Simulation summary

InLaGe2O7 (space group C2/m, no. 12) by MACE-MPA-0 (machine-learned potential) (remark: without LO-TO splitting) => highest optical phonon frequency at Γ 786 cm-1
MoPd5 (space group Cmmm) by MACE-MPA-0 (machine-learned potential) (remark: without LO-TO splitting) => highest optical phonon frequency at Γ 197 cm-1
TaIrCo4 (space group F-43m, no. 216) by LDA (remark: doubtful; without LO-TO splitting) => highest optical phonon frequency at Γ 409 cm-1
Hg2NCl (space group P63/mmc, no. 194) by GGA-PBEsol (remark: without LO-TO splitting) => highest optical phonon frequency at Γ 725 cm-1
HgZnSSe (space group R3m), +1.5% biaxial strain in the (0001) plane by LDA (remark: without LO-TO splitting) => highest optical phonon frequency at Γ 275 cm-1
ordered CuZnS0.5Se1.5 (space group Cmmm, no. 65) by PET-MAD-S 1.6 (machine-learned potential) (remark: without LO-TO splitting) => highest optical phonon frequency at Γ 255 cm-1
HgZnSe2 (space group P63mc) by GGA-PBEsol (remark: without LO-TO splitting) => highest optical phonon frequency at Γ 226 cm-1
SrNi2Ga2 (space group P4/nmm, no. 129) by MACE-MPA-0 (machine-learned potential) (remark: without LO-TO splitting) => highest optical phonon frequency at Γ 199 cm-1
In5AlN3As3 (space group P3m1, no. 156) by SevenNet-0 (machine-learned potential) (remark: without LO-TO splitting) => highest optical phonon frequency at Γ 473 cm-1
V4RhPt (space group F-43m, no. 216) by PET-OMat-S (machine-learned potential) (remark: without LO-TO splitting) => highest optical phonon frequency at Γ 412 cm-1
FeV3P4 (space group Pm, no. 6) by PET-OMat-S (machine-learned potential) (remark: without LO-TO splitting) => highest optical phonon frequency at Γ 433 cm-1
La2Au6Zn (space group P-3m1, no. 164) by HISS (remark: without LO-TO splitting) => highest optical phonon frequency at Γ 179 cm-1